DFT results

CaLaNiCu(010) surface (space group Amm2, no. 38), 3.9 Å thin film by vdW-DF-cx (remark: doubtful) => D(E) averaged from about 0.2 eV below to about 0.2 eV above EF 0.767 states/eV per atom
Au3Al2 (space group Pnma), (100) surface, 11.9 Å film by HSE06 => D(E) averaged from about 0.2 eV below to about 0.2 eV above EF 0.278 states/eV per atom
Hf4VS8Se2 (space group Cm, no. 8), two-dimensional crystal, 1L by rVV10 => D(E) averaged from about 0.2 eV below to about 0.2 eV above EF 0.293 states/eV per atom, spin polarization near the Fermi level 92.67 %, largest on-site spin moment 1.071 μ_B
SnAs (space group R3m, no. 160) by LDA => D(E) averaged from about 0.2 eV below to about 0.2 eV above EF 0.080 states/eV per atom
Fe2Co (space group I4/mmm, no. 139) by r²SCAN+rVV10 => D(E) averaged from about 0.2 eV below to about 0.2 eV above EF 0.337 states/eV per atom, Fermi-surface average of vF 6.161 10⁵ m/s, spin polarization near the Fermi level -23.17 %, largest on-site spin moment 2.942 μ_B
YRh2PdGa4(11-20) surface (space group R-3m, no. 166), 10.5 Å thin film by HSE12s => D(E) averaged from about 0.2 eV below to about 0.2 eV above EF 0.433 states/eV per atom
NbPt6Ni2, (100)-oriented film, thickness: approx. 11 Å, indexing: ordered cell, substitution: Au for outermost Pt by HSE06 => D(E) averaged from about 0.2 eV below to about 0.2 eV above EF 0.436 states/eV per atom
V2W (space group P-3m1), (10-10) surface, 3.7 Å film by HSE06 => D(E) averaged from about 0.2 eV below to about 0.2 eV above EF 0.701 states/eV per atom